Relaxed structures from a DFT study of these cases:
- an O vacancy with added NH near the interface of amorphous SiO2 on amorphous InGaZnO4 (model 2)
- an O vacancy near the interface of amorphous SiO2 on amorphous InGaZnO4 (model 2)

They can include metastable forms and reference structures, such as a clean host or a free molecule. Learned potentials proposed many of the starting structures, and made any amorphous part.

A periodic cell (Ga20HIn20NO149Si35Zn20, charge +4), relaxed in HSE06:
246
Lattice="11 0 0 0 11 0 0 0 26.7144" pbc="T T T"
O 1.272 6.957 0.037
In 10.86 9.23 0.092
Zn 8.882 1.219 0.198
O 6.874 1.422 0.186
Zn 10.601 3.505 0.528
O 7.114 3.925 0.584
O 6.594 6.889 0.679
Zn 5.75 0.063 0.827
O 6.727 9.443 0.919
Ga 2.461 10.624 1.048
Zn 2.742 7.759 1.089
O 9.608 10.668 1.061
O 9.833 8.001 1.429
Zn 2.283 2.676 1.614
Zn 10.945 6.416 1.607
O 3.903 6.423 1.72
O 4.135 0.097 1.774
O 9.438 2.489 1.785
O 1.487 9.201 1.767
O 0.905 4.2 1.869
O 9.027 5.463 1.995
O 1.514 0.962 2.085
In 8.446 9.309 2.29
Zn 10.413 0.85 2.458
In 7.846 3.546 2.618
In 5.706 6.733 2.567
O 3.324 3.444 3.005
O 1.243 6.8 3.055
In 2.779 5.413 3.155
O 7.375 7.776 3.427
Ga 4.426 10.332 3.437
O 6.543 2.181 3.522
Ga 1.486 8.569 3.576
O 8.778 10.92 3.629
In 0.098 3.662 3.673
O 6.777 5.201 3.653
Ga 8.559 6.199 3.692
O 3.403 8.836 3.798
Zn 4.677 2.484 3.927
O 6.187 10.283 3.872
Zn 1.775 0.749 4.071
O 0.11 1.723 4.293
O 9.223 4.167 4.312
O 4.397 6.327 4.405
O 3.69 0.711 4.458
Ga 7.227 0.751 4.493
O 0.766 10.006 4.539
O 9.69 7 4.83
O 1.43 4.676 5.097
Zn 6.771 8.743 5.121
Zn 9.968 0.21 5.172
Ga 5.725 5.228 5.285
Ga 3.62 7.76 5.454
O 4.532 3.737 5.608
O 1.688 7.823 5.595
O 8.484 1.409 5.839
Ga 2.705 3.751 6.12
In 0.145 6.369 6.061
O 4.933 9.009 6.118
In 9.053 3.337 6.227
O 6.534 6.699 6.25
O 6.032 0.985 6.256
O 8.066 9.632 6.251
In 4.196 0.07 6.42
O 7.048 4.176 6.424
Ga 0.954 9.485 6.386
O 2.454 1.92 6.54
O 10.919 0.005 6.886
Zn 5.875 2.768 6.985
O 3.844 6.673 7.01
O 9.447 5.219 7.212
O 2.534 10.039 7.184
Zn 7.676 0.373 7.384
Ga 0.835 1.469 7.417
Ga 7.657 5.739 7.373
O 10.671 2.878 7.544
O 10.726 8.408 7.492
Zn 5.418 7.69 7.571
Ga 8.897 8.778 7.592
O 2.62 4.207 7.896
O 0.857 6.144 8.118
Ga 2.739 6.047 8.288
O 8.108 7.32 8.443
Zn 3.251 2.358 8.489
Zn 10.896 4.507 8.556
O 4.454 0.448 8.657
O 5.046 3.056 8.766
O 7.509 1.842 8.854
O 8.237 10.008 8.893
In 3.394 9.705 9.012
O 1.693 1.398 9.118
O 7.001 5.187 9.169
Ga 0.5 7.845 9.191
O 2.414 7.795 9.326
O 5.164 8.361 9.378
Ga 5.364 4.602 9.681
O 3.912 5.755 9.826
Ga 8.605 6.13 9.888
In 5.782 1.4 10.036
Zn 9.745 10.597 9.991
Ga 8.626 2.624 10.094
O 0.402 9.598 10.071
O 9.406 4.363 10.201
O 10.072 1.521 10.291
O 10.259 7.024 10.306
In 6.992 8.889 10.348
Ga 0.785 2.167 10.479
O 1.171 4.005 10.684
Ga 3.866 7.55 10.813
O 3.347 9.542 11.112
O 7.793 7.05 11.275
O 6.082 10.688 11.313
N 4.657 3.886 11.437
Ga 2.794 4.808 11.373
O 8.71 9.667 11.54
O 7.541 2.189 11.591
O 4.654 2.513 11.578
In 1.492 10.279 11.67
Zn 10.611 4.83 11.76
O 1.312 1.318 12.027
O 2.788 6.582 11.989
O 5.347 7.962 12.11
In 9.782 7.978 12.264
In 7.726 0.23 12.554
O 5.31 4.481 12.589
In 4.644 9.81 12.798
Zn 7.068 3.412 13.009
O 10.707 6.279 12.96
In 6.824 6.632 13.037
O 0.546 9.047 13.117
O 2.247 4.393 13.157
H 5.134 2.166 13.431
Zn 1.481 6.4 13.518
O 10.429 3.573 13.588
O 8.167 4.91 13.554
In 1.219 2.574 13.653
O 2.753 10.232 13.653
O 9.243 0.642 13.759
O 8.321 7.847 13.924
O 5.832 2.249 14.117
O 6.019 10.71 14.112
In 3.922 4.857 14.31
Si 1.395 9.711 14.374
O 2.982 2.376 14.57
Si 9.307 4.262 14.574
O 5.55 6.243 14.608
O 0.501 10.963 14.889
Si 9.869 0.056 15.106
Si 5.887 0.931 15.181
O 2.566 6.294 15.173
O 8.366 3.142 15.306
Si 8.37 8.278 15.499
O 1.625 8.671 15.56
O 9.145 9.684 15.551
O 9.99 5.063 15.81
O 4.236 8.202 15.8
Si 5.529 7.237 15.928
O 6.801 8.207 15.964
O 4.58 1.068 16.113
O 7.155 1.054 16.125
Si 3.512 2.282 16.064
Si 2.733 7.632 16.107
O 4.269 3.813 16.192
O 9.749 1.139 16.288
Si 8.421 2.01 16.473
O 9.124 7.322 16.522
O 2.336 2.18 17.102
O 5.324 6.149 17.104
Si 9.544 5.909 17.153
Si 4.903 4.644 17.516
O 2.575 7.463 17.674
O 6.154 3.772 17.946
O 8.315 5.197 17.925
O 8.412 2.589 17.961
O 10.693 6.162 18.239
O 0.492 0.772 18.314
Si 1.739 1.788 18.552
Si 7.647 3.874 18.576
O 3.744 4.666 18.599
O 1.261 3.153 19.246
Si 2.656 7.854 19.253
O 9.855 9.718 19.293
O 2.903 1.022 19.376
O 3.11 9.378 19.486
Si 10.794 0.024 19.573
Si 10.943 6.546 19.812
O 1.216 7.525 19.873
O 3.72 6.899 19.978
Si 3.854 5.308 20.106
O 7.574 3.844 20.176
Si 2.638 10.702 20.297
O 9.879 1.105 20.367
O 9.757 7.401 20.507
O 1.048 10.593 20.512
O 0.18 5.144 20.592
O 5.326 5.052 20.625
Si 1.256 3.936 20.662
Si 9.316 8.951 20.658
O 2.706 4.596 20.966
O 7.728 8.98 20.995
Si 6.58 4.385 21.355
O 3.332 10.911 21.718
Si 9.356 0.569 21.807
O 0.981 2.821 21.789
O 7.741 0.484 21.879
O 9.858 9.978 21.852
O 7.318 5.526 22.188
O 5.617 9.833 22.211
Si 7.209 9.964 22.199
O 5.986 3.191 22.269
O 9.959 1.542 22.939
Si 4.408 10.654 22.874
Si 0.387 2.27 23.167
O 9.546 4.983 23.393
O 8.82 7.404 23.394
O 5.008 1.031 23.473
Si 8.206 5.902 23.472
Si 5.367 2.589 23.614
O 7.772 9.703 23.708
O 1.29 1.212 24.017
O 3.964 3.281 24.134
O 3.741 9.815 24.082
O 0.402 3.492 24.221
O 0.869 6.019 24.341
Si 8.814 8.669 24.395
Si 10.7 4.907 24.483
O 6.456 2.846 24.799
O 7.417 5.646 24.83
O 3.123 7.35 24.902
O 10.224 9.227 24.881
Si 3.93 8.719 25.238
Si 2.007 6.31 25.444
O 5.518 8.421 25.411
Si 1.082 1.292 25.62
Si 3.422 3.459 25.637
O 8.108 8.16 25.805
O 2.752 4.901 25.86
O 10.114 4.948 26.03
O 10.662 1.847 26.164
O 2.293 2.349 26.211
O 1.371 10.84 26.266
Si 6.272 2.872 26.4
Si 6.665 8.252 26.511
O 4.662 3.105 26.664
In 8.19 5.683 26.695
O 3.474 9.247 26.699

A periodic cell (Ga20In20O150Si35Zn20), relaxed in r2SCAN:
245
Lattice="11 0 0 0 11 0 0 0 26.7144" pbc="T T T"
O 1.273 7.047 0.012
In 8.286 5.814 0.077
O 3.447 9.209 0.056
In 10.946 9.158 0.092
O 6.934 1.476 0.204
Zn 8.941 1.185 0.252
Zn 10.613 3.506 0.567
O 7.153 4.004 0.593
O 6.602 6.966 0.698
O 6.774 9.535 0.944
Zn 5.856 0.205 1.061
Ga 2.481 10.63 1.115
O 9.698 10.616 1.06
Zn 2.718 7.717 1.218
O 9.759 7.872 1.278
Zn 2.285 2.654 1.693
O 3.922 6.348 1.688
Zn 10.93 6.38 1.722
O 4.166 0.096 1.827
O 9.447 2.457 1.771
O 1.449 9.219 1.791
O 0.919 4.201 1.896
O 9.077 5.415 2.036
O 1.559 0.951 2.156
In 8.496 9.253 2.31
Zn 10.477 0.811 2.488
In 7.844 3.506 2.634
In 5.707 6.714 2.598
O 3.42 3.408 2.989
O 1.346 6.838 2.959
In 2.813 5.364 3.202
O 6.532 2.066 3.419
O 7.424 7.725 3.436
Ga 4.453 10.309 3.499
Ga 1.511 8.58 3.625
O 8.798 10.897 3.589
In 0.096 3.68 3.742
O 6.769 5.151 3.667
Ga 8.565 6.129 3.762
O 3.44 8.796 3.76
O 6.23 10.218 3.886
Zn 4.715 2.44 4.023
O 0.041 1.704 4.24
Zn 1.819 0.876 4.303
O 9.184 4.183 4.34
O 4.42 6.312 4.396
O 3.772 0.677 4.538
Ga 7.239 0.714 4.505
O 0.772 10.037 4.541
O 9.844 6.997 4.691
O 1.492 4.716 5.066
Zn 9.956 0.157 5.162
Zn 6.811 8.663 5.17
Ga 5.703 5.194 5.344
Ga 3.653 7.729 5.47
O 4.536 3.689 5.621
O 1.733 7.816 5.552
O 8.522 1.424 5.774
Ga 2.712 3.68 6.109
In 0.158 6.362 6.114
O 4.961 8.97 6.128
O 2.165 1.907 6.192
O 6.558 6.744 6.191
O 8.167 9.638 6.176
O 6.095 1.009 6.285
In 9.025 3.361 6.287
Ga 0.956 9.49 6.367
In 4.306 0.018 6.535
O 7.03 4.203 6.462
O 10.864 10.982 6.91
O 3.932 6.542 6.962
O 2.528 10.072 7.107
O 9.462 5.289 7.22
Zn 6.05 2.741 7.275
Zn 7.776 0.376 7.358
Ga 0.776 1.504 7.359
Ga 7.653 5.82 7.371
O 10.808 8.347 7.447
O 10.622 2.908 7.598
Ga 8.999 8.832 7.567
Zn 5.372 7.705 7.651
O 2.671 4.095 7.892
O 0.957 6.073 8.133
Ga 2.849 5.97 8.29
O 8.143 7.422 8.401
O 4.335 0.576 8.687
O 7.523 1.891 8.674
Zn 10.911 4.502 8.687
Zn 3.343 2.51 8.831
O 8.373 10.08 8.851
O 1.692 1.316 9.018
O 5.228 3.165 9.028
O 7.03 5.32 9.124
In 2.75 10.172 9.142
Ga 0.625 7.77 9.175
O 2.525 7.85 9.176
O 5.272 8.196 9.465
Ga 8.627 6.181 9.847
O 3.907 5.624 9.906
Ga 8.641 2.595 9.957
Ga 5.55 4.702 10.01
O 0.639 9.664 9.956
Zn 9.884 10.595 9.989
In 5.747 1.383 10.139
O 10.104 1.527 10.204
O 9.291 4.367 10.224
O 10.296 7.069 10.238
In 7.081 8.896 10.246
Ga 0.852 2.133 10.454
O 0.913 4.041 10.53
Ga 3.835 7.672 10.745
O 3.184 2.964 10.832
O 3.32 9.639 11.124
Ga 2.547 4.891 11.156
O 7.856 7.116 11.248
O 6.143 10.601 11.256
O 7.514 2.082 11.431
O 8.899 9.684 11.526
O 4.292 2.384 11.636
O 2.489 6.709 11.723
Zn 10.427 4.747 11.812
O 5.843 4.703 11.894
In 1.434 10.196 11.867
O 1.164 1.26 12.045
O 5.195 7.945 12.202
In 9.786 7.878 12.295
In 7.771 0.176 12.516
Zn 7.227 3.404 12.785
In 4.634 9.855 12.833
O 10.778 6.198 12.917
In 6.688 6.515 12.868
O 2.434 4.41 12.981
O 0.516 8.937 13.29
In 1.267 2.66 13.543
In 4.413 3.915 13.486
O 8.232 4.846 13.547
Zn 1.612 6.343 13.496
O 10.472 3.592 13.655
O 9.14 0.797 13.839
O 8.294 7.664 13.849
O 2.674 10.234 13.759
O 6.055 10.947 13.99
O 5.943 2.575 14.108
O 5.4 5.885 14.401
O 3.002 2.398 14.501
Si 1.33 9.703 14.527
Si 9.346 4.301 14.623
O 0.352 10.932 14.933
Si 5.915 1.206 15.033
Si 9.725 0.034 15.12
O 2.032 6.274 15.333
Si 8.169 8.207 15.369
O 8.898 9.656 15.382
O 8.546 3.199 15.499
Si 5.333 6.98 15.624
O 4.039 7.943 15.553
O 6.558 8.056 15.616
O 9.966 5.259 15.788
O 1.589 8.842 15.837
O 4.584 1.104 15.966
Si 3.506 2.298 16.02
O 7.081 1.188 16.135
Si 2.543 7.549 16.116
O 4.239 3.745 16.24
O 9.617 0.962 16.439
Si 8.405 2.002 16.56
O 8.841 7.4 16.591
O 2.302 2.074 17.031
O 5.319 6.089 16.978
Si 9.461 6.022 17.138
Si 4.876 4.617 17.455
O 2.662 7.463 17.724
O 6.138 3.808 18.019
O 8.355 5.185 17.98
O 8.381 2.553 18.075
O 10.626 6.356 18.208
O 0.491 0.752 18.331
Si 1.746 1.772 18.506
Si 7.638 3.883 18.612
O 3.76 4.715 18.606
O 1.271 3.15 19.194
Si 2.675 7.872 19.273
O 9.854 9.722 19.345
O 2.899 1.04 19.39
Si 10.796 0.034 19.596
O 3.127 9.399 19.555
Si 10.934 6.605 19.785
O 1.215 7.575 19.891
Si 3.861 5.327 20.106
O 3.706 6.925 20.066
O 7.584 3.888 20.229
Si 2.639 10.731 20.331
O 9.884 1.122 20.391
O 0.18 5.159 20.498
Si 1.253 3.943 20.605
O 9.764 7.418 20.579
O 1.047 10.618 20.557
O 5.314 5.083 20.694
Si 9.315 8.965 20.714
O 2.699 4.591 20.949
O 7.721 9.011 21.046
Si 6.58 4.413 21.395
O 0.956 2.835 21.748
Si 9.36 0.601 21.835
O 3.329 10.965 21.76
O 7.739 0.527 21.894
O 9.855 10.006 21.902
Si 7.2 10.012 22.238
O 5.99 3.197 22.292
O 7.304 5.54 22.268
O 5.607 9.876 22.265
Si 4.391 10.696 22.934
O 9.972 1.574 22.964
Si 0.415 2.298 23.163
O 9.588 5.044 23.399
O 8.799 7.46 23.401
O 5.005 1.069 23.528
Si 8.23 5.938 23.525
Si 5.38 2.63 23.658
O 7.786 9.775 23.739
O 1.324 1.241 24.012
O 3.716 9.862 24.142
O 3.983 3.341 24.168
O 0.451 3.535 24.192
O 0.907 6.058 24.337
Si 8.825 8.722 24.417
Si 10.741 4.94 24.498
O 6.492 2.892 24.816
O 7.497 5.683 24.91
O 3.167 7.374 24.89
O 10.257 9.249 24.871
Si 3.928 8.755 25.302
O 5.529 8.507 25.435
Si 2.034 6.362 25.459
Si 1.127 1.305 25.633
Si 3.444 3.502 25.686
O 8.098 8.235 25.808
O 2.757 4.943 25.89
O 10.168 4.954 26.041
O 10.696 1.863 26.148
O 2.323 2.377 26.217
O 1.438 10.859 26.274
Si 6.326 2.933 26.428
Si 6.67 8.341 26.551
O 4.706 3.149 26.681
